Simulation summary

1. KRbAgRhF6 [F-43m]: PET-MAD-S 1.6 (machine-learned potential) (remark: doubtful: the cell and its end members may not have kept one structure) mixing energy relative to Rb2AgRhF6 and K2AgRhF6 in the Fm-3m structure 0.558 meV/atom